Computed values

formula & symmetry & theory & maximum local magnetic moment [μ_B] & spontaneous magnetization [T] & energy by which FM order is favored over the best competing order [meV per magnetic atom] \\
\hline
InMn3Cs3AsF9 & P-42_1m, #113 & r²SCAN & 4.28 & 0.00 & -28 \\